Q: What does r2SCAN+rVV10 give for the Wulff shape of antipolar orthorhombic (Pbca) HfO2 (long axis a, with water at a chemical potential of -1.5 eV from a free molecule's energy at 0 K, built from the faces (001), (010), (011), (100), (201), (210), (211)) (remark: not checked against measurements)?
A: The percentage of surface area on (211) facets is 44 %, the percentage of surface area on (100) facets is 7 %, the percentage of surface area on (001) facets is 4 %, the percentage of surface area on (011) facets is 11 % and the percentage of surface area on (201) facets is 12 %.

Q: What does RPBE//rev-vdW-DF2 give for the reaction Sc(cyclo[CCHCHCHCH])CpCl* → ScCpCl* + cyclo[CCHCHCHCH]* on Sc/Si-terminated ScSi(010) (axes c < a < b) (remark: the saddle has no imaginary mode on a rigid slab; DFT didn't follow the whole path)?
A: The activation energy from the adsorbed reactant is 0.96 eV.

Q: What does PBEsol give for the band of the Ge-H stretch of GeH bonded to three Si (one mode per cell) at the reacting site after the step SnH4(g) → SnH3* + H* (at neighbouring atoms of two dimers in one row (bare Ge and bare Ge)) on bare Si(001)-2×1 (simulation cell of 2.4 nm²) (remark: the product may have lower forms)?
A: The ω_harm is 1989 cm⁻¹.

Task: estimate the HSE06 result for the F–Y complex (F_O–Y_Hf) in HfSiO4 (#141) (charge-state-specific ground-state geometry) (remark: the supercell may bias an open shell's anisotropy; not checked against measurements).
Answer: Fermi level above EV at which the stable charge state changes between +1 and 0, for a hydrostatic volume change of -1.5% 0.007 eV, Fermi level above EV at which the stable charge state changes between +1 and 0, for a hydrostatic volume change of +1.5% 0.058 eV, defect level E(+1/0) − Ev, (001) biaxial strain of +2% 0.111 eV, CTL (+1/0) from the valence band edge at -1% strain, [100] uniaxial loading, most favourable orientation 0.034 eV and CTL (+1/0) from the valence band edge at +1% strain, [100] uniaxial loading, most favourable orientation 0.076 eV

Task: estimate the RPBE//rev-vdW-DF2 result for the surface reaction SiH2I2* → SiH2I* + I* on silicon-terminated NbSi2(10-12) precovered with 7.8 CH3/nm² (A = 1.53 nm²) (remark: the surface itself rearranges; an adsorbed state may be short-lived; it may split as it lands; the saddle has no imaginary mode on a rigid slab; the layer rearranges into a higher form than its reference, and a lower one may exist; may include a further rebuilding of the surface; an earlier saddle may be higher; the reactant is unbound in this method, so this means little).
Answer: activation energy from the adsorbed reactant 2.14 eV

Q: What does optB86b-vdW on r2SCAN geometries give for Ge diffusing by the vacancy mechanism in HfN (#225) (at a N lattice site with a paired N vacancy, rich limits bounded by the pure elements or by spontaneously forming vacancies, no competing compounds included) (remark: the same calculation in r2SCAN missed its lab check; diffusion in real samples may be far faster)?
A: The Ea for diffusion, equilibrium cv, Hf-rich is 3.41 eV and the Ea for diffusion, equilibrium cv, N-rich is 5.07 eV.

Task: estimate the result of a mean-field microkinetic model on RPBE//rev-vdW-DF2 (worse than guessing on published processes) for plasma-free, thermal ALD of MnP-type RhSi on its own Si-terminated (011) face (indexed with b < a < c), dosing RhCl3 before SiH3N(CH3)2 (doses: 10 Pa for 2 s then 100 Pa for 10 s, with 5 s purges) (remark: this model missed its lab check; growth from the precursor alone may be false; some by-products' volatility is assumed; saturation is unsure, as dense layers rebuild the surface; a dose's limit may be the assumed depth at some temperatures).
Answer: lowest deposition temperature within the ALD window, scanned from 50 to 400 °C 50 °C

Q: What does r2SCAN+rVV10 give for initially bare α-MoO3(010), after adsorbing 7.0 HBr per nm² (1.29 nm² cell) (remark: a rebuilt layer, which a real surface needn't reach; from a provisional projection; the slab may be too thin)?
A: The initial mean ICOHP of the Mo–O back bonds that survive modification, for surface Mo that ends up lifted and bonded to 3 added Br is -2.73 eV and the mean ICOHP after surface treatment for the intact molybdenum–oxygen back bonds of a lifted surface Mo attached to 3 added Br is -10.21 eV.